First-principles data

Formula; Symmetry; Case; Functional; Remark; Result
potassium vanadium oxide KVO3; Pbcm, no. 57; -; r²SCAN; -; magnetic moment 0.00 μB per atom
gallium titanium tantalum oxide GaTi2TaO8; P2/m, no. 10; -; r²SCAN; -; electronic permittivity by r2SCAN 5.37
WSb2Se5; P312, no. 149; -; r²SCAN+rVV10; -; magnetic moment 0.00 μB per atom
ZnScNb2N5; Cmcm; -; r²SCAN; -; calculated band gap 0.19 eV
AuAlSi2; Cmc21; -; r²SCAN; -; volume 18.9 Å³ per atom
Co2CuAl3 intermetallic; P-3m1, no. 164; -; r²SCAN; the magnetic order is undecided; magnetic moment 0.00 μB per atom
La2Th3; Immm; -; r²SCAN+rVV10; -; formation energy 0.02 eV per atom
Si3As2S3; P1, no. 1; -; r²SCAN+rVV10; -; formation energy -0.45 eV per atom
Ca3TbAlTi3O12; Pc, no. 7; -; HSE; 4f levels left out; calculated band gap with spin-orbit coupling 4.41 eV
radium barium bismuth oxide Ra3BaBi2O9; P-1, no. 2; spin-paired calculation; r²SCAN; -; "density 8.42 g/cm³; cohesive energy 4.51 eV/atom"
BaMnTaO5; Pnma; -; r²SCAN+U; -; formation energy -2.90 eV per atom
Mn2Cu3Ga intermetallic; R-3m, no. 166; -; r²SCAN; -; volume 13.3 Å³ per atom